Calculated properties

Stillinger-Weber (force field) predicts that CdZn5TeS2Se3 in Cm has a bulk modulus B<sub>0</sub> of 79 GPa. MACE-MPA-0 (machine-learned potential) gives ReCoSi<sub>2</sub> in P2<sub>1</sub> a bulk modulus B<sub>0</sub> of 234 GPa. PBE+D4 predicts that Cs2IBr in P4/mmm has a bulk modulus B<sub>0</sub> of 10 GPa. GGA-PBEsol predicts that Na4Rb3KTe4 in P-43m, cubic has a bulk modulus B<sub>0</sub> of 16 GPa.